Calculated properties

According to PBEsol, a sheet of trigonal Ge2P2Te (space group P-3m1) (layer count 3) has a vacuum work function of 5.19 eV.
At the PBE level, a (110) slab of orthorhombic NbVN2 (space group Cmc21) (7.9 Å thick layer) shows a vacuum work function of 2.75 eV.
At the PBEsol level, a (11-20) slab of hexagonal CoAl (space group P-6m2) (6.8 Å thick layer) shows a vacuum work function of 4.26 eV.
At the r2SCAN level, the (100) surface of LuNi2B2C (space group I4/mmm) (6.9 Å film) shows a vacuum work function of 4.30 eV.
At the SCAN level, a (001) slab of C49 titanium disilicide (8.9 Å thick layer) shows a vacuum work function of 4.55 eV. Experiment gives TiSi2 (Fddd) a work function of 3.95 eV.
At the PBEsol level, a (11-20) slab of WC-type niobium(III) nitride (space group P-6m2) (10.3 Å thick layer) shows a vacuum work function of 4.11 eV. Measurements on NbN (phase not stated) find a work function of 3.92 eV.
At the PBE level, a (311) slab of fcc elemental rhodium (6.8 Å thick layer) shows a vacuum work function of 4.73 eV. In the lab, Rh (fcc, Fm-3m) shows a work function of 4.98 eV (298 K).
At the PBEsol level, a (101) slab of tetragonal TlCu2Se2 (space group I4/mmm) (3.7 Å thick layer) shows a vacuum work function of 5.20 eV.
According to PBEsol, a (100) slab of orthorhombic Ti2ZrO (space group Cmmm) (11.7 Å thick layer) has a vacuum work function of 3.93 eV.
According to PBEsol, a (100) film of SrSnP (about 9 Å thick (on the ordered crystal's own axes)) has a vacuum work function of 3.38 eV.
According to r2SCAN, I substituting for Cl in a sheet of YCl (1 in 18) has a vacuum work function of 4.46 eV.
According to PBE, a sheet of WMoTe4 has a vacuum work function of 4.42 eV.
According to PBE, a (11-20) slab of trigonal niobium hemicarbide (space group P-3m1) (4.7 Å thick layer) has a vacuum work function of 3.42 eV.
According to PBEsol, a (010) slab of orthorhombic MoWNb (space group Fmm2) (6.8 Å thick layer) has a vacuum work function of 4.80 eV.
At the r²SCAN+rVV10+SOC level, a (010) slab of orthorhombic NiPtSi2 (space group Pmc21) (5.9 Å thick layer) shows a vacuum work function of 4.85 eV.
According to LDA, a (111) slab of face-centered cubic metallic silver (7.2 Å thick layer) has a vacuum work function of 4.86 eV. Experiment gives the (111) surface of Ag (Fm-3m) a work function of 4.5 eV (single crystal, (111) face, 298 K, UPS secondary electron cutoff).
According to PBEsol, a (100) slab of marcasite-type ruthenium diarsenide (space group Pnnm) (13.6 Å thick layer) has a vacuum work function of 4.79 eV.
According to PBE, a (001) slab of rock salt hafnium(IV) carbide (space group Fm-3m) (4.7 Å thick layer) (remark: doubtful) has a vacuum work function of 3.05 eV. Experiment gives HfC (Fm-3m) a work function of 3.47 eV (298 K).
At the PBEsol level, the (010) surface of HfTa3 (space group Cmmm) (4.7 Å film) shows a vacuum work function of 4.58 eV.
According to PBE, a sheet of NbWS4 has a vacuum work function of 5.94 eV.
According to PBE, a (110) slab of orthorhombic Sn4Cu (space group Ccce) (8.5 Å thick layer) has a vacuum work function of 4.04 eV.
According to PBE, a (10-10) film of elemental ruthenium (thickness ≈ 9 Å, Pd substituted for the outermost Ru) has a vacuum work function of 4.97 eV.
According to PBEsol, a (101) slab of tetragonal AgTh2 (space group I4/mcm) (6.8 Å thick layer) has a vacuum work function of 3.39 eV.
At the WC level, a (001) slab of rock salt lanthanum monophosphide (space group Fm-3m) (12.1 Å thick layer) shows a vacuum work function of 3.71 eV.